Calculated properties

When an O atom (neighbours In at 2.05 Å (which has 5 O), In at 2.06 Å (5 O), In at 2.19 Å (6 O)) in amorphous InGaZnO₄ (defect-free quenched configuration #4, spectral broadening 1 eV, measured ZnO peak used as the energy calibration standard) is calculated with r2SCAN with a full core hole (remark: such values missed their lab check; a learned potential made the glass), the X-ray absorption onset E_onset at the O K edge (0.25 Mb criterion) is 531.10 eV, the normalized first moment of the O K-edge XAS spectrum over 528–548 eV is 538.29 eV, the photon energy of the 1st of 4 absorption maxima at the oxygen K edge is 533.3 eV, the hν at the 2nd of 4 O K-edge absorption maxima is 537.6 eV, the photon energy at the 3rd of 4 O K-edge absorption maxima is 539.3 eV and the O K-edge XAS peak position (4th of 4 peaks) is 544.9 eV.